As dangling bond (backed by one Al, one Ga and one In) with added O near the interface of Al2O3 on As-terminated In0.5Ga0.5As(001), in the In0.5Ga0.5As layer, 0.8 Å from its lower arsenic-terminated (001) boundary with Al2O3 (interface 2) by DFT-HSE06 (remark: one site in one model; one charge is only metastable; a lower structure may be missing; the passivant also bonds to other atoms; this method missed its lab check) → Et − Ev (+1/0), In0.5Ga0.5As 0.55 eV